{"formula": "ErBi2O4Cl", "sg": "P4/mmm", "xc": "DFT-r2SCAN", "Bi-site V_zz [×10²¹ V/m²]": -26.7, "bismuth electric field gradient (EFG) asymmetry parameter": 0.00, "size of the Bi NMR quadrupolar coupling C_Q [MHz]": 272, "frequency of the uppermost Bi NQR line [MHz]": 45.4, "O-site V_zz [×10²¹ V/m²]": 6.26, "oxygen electric field gradient (EFG) asymmetry parameter": 0.97}
{"formula": "inverse spinel Zn2SnO4", "sg": "Imma", "xc": "DFT-r2SCAN", "Sn-site V_zz [×10²¹ V/m²]": -8.66, "tin electric field gradient (EFG) asymmetry parameter": 0.76}
{"formula": "zirconium niobium oxide (ZrNbO4)", "sg": "Cmmm", "xc": "DFT-r2SCAN", "Zr-site V_zz [×10²¹ V/m²]": 5.76, "zirconium electric field gradient (EFG) asymmetry parameter": 0.79, "size of the Zr NMR quadrupolar coupling C_Q [MHz]": 24.5, "frequency of the uppermost Zr NQR line [MHz]": 6.71, "Nb-site V_zz [×10²¹ V/m²]": -6.73, "niobium electric field gradient (EFG) asymmetry parameter": 0.81}
{"formula": "Zr4C2As", "sg": "Cmcm", "xc": "DFT-r2SCAN", "C-site V_zz [×10²¹ V/m²]": -0.62, "carbon electric field gradient (EFG) asymmetry parameter": 0.30, "As-site V_zz [×10²¹ V/m²]": -8.15, "arsenic electric field gradient (EFG) asymmetry parameter": 0.71, "size of the As NMR quadrupolar coupling C_Q [MHz]": 61.3, "frequency of the uppermost As NQR line [MHz]": 33.1}
{"formula": "calcium ruthenium aluminum silicide (CaRuAl4Si2)", "sg": "P4/mmm", "xc": "DFT-r2SCAN", "Ca-site V_zz [×10²¹ V/m²]": 1.45, "calcium electric field gradient (EFG) asymmetry parameter": 0.00, "size of the Ca NMR quadrupolar coupling C_Q [MHz]": 1.43, "frequency of the uppermost Ca NQR line [MHz]": 0.306, "Ru-site V_zz [×10²¹ V/m²]": -6.08, "ruthenium electric field gradient (EFG) asymmetry parameter": 0.00}
{"formula": "barium gold antimonide (BaAu6Sb2)", "sg": "P4/mmm", "xc": "DFT-r2SCAN", "Ba-site V_zz [×10²¹ V/m²]": -1.57, "barium electric field gradient (EFG) asymmetry parameter": 0.00, "size of the Ba NMR quadrupolar coupling C_Q [MHz]": 8.97, "frequency of the uppermost Ba NQR line [MHz]": 4.48, "Sb-site V_zz [×10²¹ V/m²]": 15.7, "antimony electric field gradient (EFG) asymmetry parameter": 0.00}
{"formula": "iron indium gallium oxide (FeInGaO4)", "sg": "Imma", "xc": "r2SCAN+U", "Fe-site V_zz [×10²¹ V/m²]": -17.6, "iron electric field gradient (EFG) asymmetry parameter": 0.54, "In-site V_zz [×10²¹ V/m²]": -2.55, "indium electric field gradient (EFG) asymmetry parameter": 0.83, "size of the In NMR quadrupolar coupling C_Q [MHz]": 47.6, "frequency of the uppermost In NQR line [MHz]": 7.47}
{"formula": "europium uranium bromide (EuUBr6)", "sg": "C2/c", "xc": "r2SCAN+rVV10", "Eu-site V_zz [×10²¹ V/m²]": 4.66, "europium electric field gradient (EFG) asymmetry parameter": 0.21, "size of the Eu NMR quadrupolar coupling C_Q [MHz]": 102, "frequency of the uppermost Eu NQR line [MHz]": 30.3}